First-principles data

Formula  Space group  System  Method  Energy of substitution [eV]
SiSn  Pmma  S substituting for Sn, 1 in 16  DFT (PBE)  -0.8
CdZnTi2O6  R3  Ga substituting for Zn, 1 in 4  PET-OMat-S (machine-learned potential)  -0.2
PtSnS₂Se₂  Pm  Se-site P (next to 1 Pt and 2 Sn), substitution level 1/8  r2SCAN+D3(BJ)  1.7
BiSnSbSe₄  R3m  Se-site As (next to 3 Bi and 3 Sb), substitution level 1/16  DFT-LDA  0.7